## Au (Fm-3m), free-standing 0.77 nm diameter [111] nanowire, 19 atoms per repeat
r2SCAN results
remark: partly reconstructed from the ideal cut
mean change in bond length on relaxing from the ideal cut: 0.4 %
largest distance between nuclei across the wire: 6.2 Å

## Ir (Fm-3m), isolated [111] nanowire with a diameter of 0.81 nm, made, 24 atoms per unit cell
r2SCAN results
remark: magnetic here, unlike the bulk, perhaps spuriously
mean change in bond length on relaxing from the ideal cut: -1.6 %
largest distance between nuclei across the wire: 7.2 Å

## TaP (I41md), isolated [100] nanowire with a diameter of 0.6 nm, made, 6 atoms/cell, cell formula Ta3P3
r2SCAN results
mean change in bond length on relaxing from the ideal cut: -0.2 %
largest distance between nuclei across the wire: 3.7 Å

## MoP (P-6m2), isolated [2-1-10] nanowire with a diameter of 0.83 nm, made, 12 atoms/cell, cell formula Mo6P6
r2SCAN results
remark: magnetic here, unlike the bulk, perhaps spuriously
mean change in bond length on relaxing from the ideal cut: -1.6 %
largest distance between nuclei across the wire: 7.8 Å

## WSi2 (I4/mmm), free-standing 0.57 nm diameter [100] nanowire, 6 atoms per repeat, as W2Si4
r2SCAN results
remark: partly reconstructed from the ideal cut
mean change in bond length on relaxing from the ideal cut: 0.3 %
largest distance between nuclei across the wire: 4.8 Å

## Pd2Si (P-62m), isolated [0001] nanowire with a diameter of 0.79 nm, made, 12 atoms/cell, cell formula Pd8Si4
r2SCAN results
mean change in bond length on relaxing from the ideal cut: -2.0 %
largest distance between nuclei across the wire: 6.4 Å

## Al3Sc (Pm-3m), isolated [110] nanowire with a diameter of 0.47 nm, made, 6 atoms/cell, cell formula Al4Sc2
r2SCAN results
mean change in bond length on relaxing from the ideal cut: -2.4 %
largest distance between nuclei across the wire: 3.3 Å

## TiN (Fm-3m), isolated [100] nanowire with a diameter of 0.83 nm, made, 24 atoms/cell, cell formula Ti12N12
r2SCAN results
mean change in bond length on relaxing from the ideal cut: -1.2 %
largest distance between nuclei across the wire: 7.5 Å

## Ru (P63/mmc), isolated [0001] nanowire with a diameter of 0.49 nm, made, 6 atoms per unit cell
r2SCAN results
remark: magnetic here, unlike the bulk, perhaps spuriously
mean change in bond length on relaxing from the ideal cut: -4.5 %
largest distance between nuclei across the wire: 2.8 Å

## CoSi (P213), free-standing 0.65 nm diameter [100] nanowire, 14 atoms per repeat, as Co7Si7
r2SCAN results
remark: partly reconstructed from the ideal cut; magnetic here, unlike the bulk, perhaps spuriously
mean change in bond length on relaxing from the ideal cut: -1.0 %
largest distance between nuclei across the wire: 5.2 Å

## TaAs (I41md), isolated [110] nanowire with a diameter of 0.95 nm, made, 20 atoms/cell, cell formula Ta10As10
r2SCAN results
remark: partly reconstructed from the ideal cut
mean change in bond length on relaxing from the ideal cut: 7.9 %
largest distance between nuclei across the wire: 8.1 Å

## Ag (Fm-3m), free-standing 0.47 nm diameter [111] nanowire, 7 atoms per repeat
r2SCAN results
remark: magnetic here, unlike the bulk, perhaps spuriously
mean change in bond length on relaxing from the ideal cut: -3.1 %
largest distance between nuclei across the wire: 3.2 Å

## Mo (Im-3m), isolated [111] nanowire with a diameter of 2.11 nm, made, 61 atoms per unit cell
r2SCAN results
mean change in bond length on relaxing from the ideal cut: -1.0 %
largest distance between nuclei across the wire: 20.1 Å

## RhSi (Pnma), isolated [010] nanowire with a diameter of 1.06 nm, made, 20 atoms/cell, cell formula Rh10Si10
r2SCAN results
remark: partly reconstructed from the ideal cut
mean change in bond length on relaxing from the ideal cut: -1.2 %
largest distance between nuclei across the wire: 9.2 Å

## NbAs (I41md), isolated [100] nanowire with a diameter of 1.25 nm, made, 24 atoms/cell, cell formula Nb12As12
r2SCAN results
remark: partly reconstructed from the ideal cut; magnetic here, unlike the bulk, perhaps spuriously
mean change in bond length on relaxing from the ideal cut: 3.9 %
largest distance between nuclei across the wire: 12.1 Å

## TaN (P-6m2), isolated [10-10] nanowire with a diameter of 0.46 nm, made, 8 atoms/cell, cell formula Ta4N4
r2SCAN results
remark: partly reconstructed from the ideal cut
mean change in bond length on relaxing from the ideal cut: -0.9 %
largest distance between nuclei across the wire: 4.5 Å